Computed values

gaseous S(O)H, name: hydridooxosulfur by binary-encounter-Bethe (BEB) theory on Hartree-Fock orbitals with an ωB97M-V threshold (remark: not checked against measurements) => Maxwell-averaged electron ionisation rate coefficient ⟨σv⟩ at Te = 2 eV 8.8e-17 m³/s, Maxwell-averaged electron ionisation rate coefficient ⟨σv⟩ at Te = 3 eV 7.8e-16 m³/s, Maxwell-averaged electron ionisation rate coefficient ⟨σv⟩ at Te = 5 eV 5.4e-15 m³/s, Maxwell-averaged electron ionisation rate coefficient ⟨σv⟩ at Te = 10 eV 3e-14 m³/s
gaseous Mo(OMe)4, name: tetramethoxomolybdenum by binary-encounter-Bethe (BEB) theory on Hartree-Fock orbitals with an ωB97M-V threshold (remark: not checked against measurements; its ionization threshold is unsure; Hartree-Fock's electronic state may differ from DFT's; a ground state's spin is unsure) => Maxwell-averaged electron ionisation rate coefficient ⟨σv⟩ at Te = 2 eV 8.7e-16 m³/s, Maxwell-averaged electron ionisation rate coefficient ⟨σv⟩ at Te = 3 eV 4.8e-15 m³/s, Maxwell-averaged electron ionisation rate coefficient ⟨σv⟩ at Te = 5 eV 2.7e-14 m³/s, Maxwell-averaged electron ionisation rate coefficient ⟨σv⟩ at Te = 10 eV 1.4e-13 m³/s
gaseous ZrCl(OEt), name: chloro(ethoxo)zirconium by binary-encounter-Bethe (BEB) theory on Hartree-Fock orbitals with an ωB97M-V threshold (remark: not checked against measurements; its ionization threshold is unsure; Hartree-Fock's electronic state may differ from DFT's; a ground state's spin is unsure) => Maxwell-averaged electron ionisation rate coefficient ⟨σv⟩ at Te = 2 eV 1.1e-15 m³/s, Maxwell-averaged electron ionisation rate coefficient ⟨σv⟩ at Te = 3 eV 5.6e-15 m³/s, Maxwell-averaged electron ionisation rate coefficient ⟨σv⟩ at Te = 5 eV 2.7e-14 m³/s, Maxwell-averaged electron ionisation rate coefficient ⟨σv⟩ at Te = 10 eV 1.1e-13 m³/s
gaseous ZnEt2, name: diethylzinc (DEZ) by binary-encounter-Bethe (BEB) theory on Hartree-Fock orbitals with an ωB97M-V threshold (remark: not checked against measurements) => Maxwell-averaged electron ionisation rate coefficient ⟨σv⟩ at Te = 2 eV 4.2e-16 m³/s, Maxwell-averaged electron ionisation rate coefficient ⟨σv⟩ at Te = 3 eV 3.1e-15 m³/s, Maxwell-averaged electron ionisation rate coefficient ⟨σv⟩ at Te = 5 eV 1.9e-14 m³/s, Maxwell-averaged electron ionisation rate coefficient ⟨σv⟩ at Te = 10 eV 9.9e-14 m³/s
gaseous SiMe(OMe)3, name: trimethoxy(methyl)silane by binary-encounter-Bethe (BEB) theory on Hartree-Fock orbitals with an ωB97M-V threshold (remark: not checked against measurements) => Maxwell-averaged electron ionisation rate coefficient ⟨σv⟩ at Te = 2 eV 1.9e-16 m³/s, Maxwell-averaged electron ionisation rate coefficient ⟨σv⟩ at Te = 3 eV 2e-15 m³/s, Maxwell-averaged electron ionisation rate coefficient ⟨σv⟩ at Te = 5 eV 1.6e-14 m³/s, Maxwell-averaged electron ionisation rate coefficient ⟨σv⟩ at Te = 10 eV 1e-13 m³/s
gaseous GaH2I, name: dihydridoiodogallium by binary-encounter-Bethe (BEB) theory on Hartree-Fock orbitals with an ωB97M-V threshold (remark: not checked against measurements) => Maxwell-averaged electron ionisation rate coefficient ⟨σv⟩ at Te = 2 eV 4.5e-16 m³/s, Maxwell-averaged electron ionisation rate coefficient ⟨σv⟩ at Te = 3 eV 3.3e-15 m³/s, Maxwell-averaged electron ionisation rate coefficient ⟨σv⟩ at Te = 5 eV 1.8e-14 m³/s, Maxwell-averaged electron ionisation rate coefficient ⟨σv⟩ at Te = 10 eV 8.1e-14 m³/s
gaseous GeMeF, name: fluoro(methyl)germanium by binary-encounter-Bethe (BEB) theory on Hartree-Fock orbitals with an ωB97M-V threshold (remark: not checked against measurements) => Maxwell-averaged electron ionisation rate coefficient ⟨σv⟩ at Te = 2 eV 2.4e-16 m³/s, Maxwell-averaged electron ionisation rate coefficient ⟨σv⟩ at Te = 3 eV 1.7e-15 m³/s, Maxwell-averaged electron ionisation rate coefficient ⟨σv⟩ at Te = 5 eV 9.8e-15 m³/s, Maxwell-averaged electron ionisation rate coefficient ⟨σv⟩ at Te = 10 eV 4.9e-14 m³/s
gaseous MgCl(OSiMe3), name: chloro(trimethylsiloxo)magnesium by binary-encounter-Bethe (BEB) theory on Hartree-Fock orbitals with an ωB97M-V threshold (remark: not checked against measurements) => Maxwell-averaged electron ionisation rate coefficient ⟨σv⟩ at Te = 2 eV 4e-16 m³/s, Maxwell-averaged electron ionisation rate coefficient ⟨σv⟩ at Te = 3 eV 3.5e-15 m³/s, Maxwell-averaged electron ionisation rate coefficient ⟨σv⟩ at Te = 5 eV 2.5e-14 m³/s, Maxwell-averaged electron ionisation rate coefficient ⟨σv⟩ at Te = 10 eV 1.3e-13 m³/s
gaseous MoO2Br2, name: dibromodioxomolybdenum by binary-encounter-Bethe (BEB) theory on Hartree-Fock orbitals with an ωB97M-V threshold (remark: not checked against measurements; Hartree-Fock's electronic state may differ from DFT's) => Maxwell-averaged electron ionisation rate coefficient ⟨σv⟩ at Te = 2 eV 1.7e-16 m³/s, Maxwell-averaged electron ionisation rate coefficient ⟨σv⟩ at Te = 3 eV 1.8e-15 m³/s, Maxwell-averaged electron ionisation rate coefficient ⟨σv⟩ at Te = 5 eV 1.4e-14 m³/s, Maxwell-averaged electron ionisation rate coefficient ⟨σv⟩ at Te = 10 eV 8.2e-14 m³/s
gaseous MoMeF3, name: trifluoro(methyl)molybdenum by binary-encounter-Bethe (BEB) theory on Hartree-Fock orbitals with an ωB97M-V threshold (remark: not checked against measurements; Hartree-Fock's electronic state may differ from DFT's) => Maxwell-averaged electron ionisation rate coefficient ⟨σv⟩ at Te = 2 eV 1.4e-16 m³/s, Maxwell-averaged electron ionisation rate coefficient ⟨σv⟩ at Te = 3 eV 1.1e-15 m³/s, Maxwell-averaged electron ionisation rate coefficient ⟨σv⟩ at Te = 5 eV 8.2e-15 m³/s, Maxwell-averaged electron ionisation rate coefficient ⟨σv⟩ at Te = 10 eV 5e-14 m³/s
gaseous SiMe2(OEt), name: ethoxodimethylsilicon by binary-encounter-Bethe (BEB) theory on Hartree-Fock orbitals with an ωB97M-V threshold (remark: not checked against measurements) => Maxwell-averaged electron ionisation rate coefficient ⟨σv⟩ at Te = 2 eV 6.8e-16 m³/s, Maxwell-averaged electron ionisation rate coefficient ⟨σv⟩ at Te = 3 eV 3.8e-15 m³/s, Maxwell-averaged electron ionisation rate coefficient ⟨σv⟩ at Te = 5 eV 2.1e-14 m³/s, Maxwell-averaged electron ionisation rate coefficient ⟨σv⟩ at Te = 10 eV 1.1e-13 m³/s
gaseous SbClBr, name: bromochloroantimony by binary-encounter-Bethe (BEB) theory on Hartree-Fock orbitals with an ωB97M-V threshold (remark: not checked against measurements) => Maxwell-averaged electron ionisation rate coefficient ⟨σv⟩ at Te = 2 eV 4.8e-16 m³/s, Maxwell-averaged electron ionisation rate coefficient ⟨σv⟩ at Te = 3 eV 3.5e-15 m³/s, Maxwell-averaged electron ionisation rate coefficient ⟨σv⟩ at Te = 5 eV 2e-14 m³/s, Maxwell-averaged electron ionisation rate coefficient ⟨σv⟩ at Te = 10 eV 9.4e-14 m³/s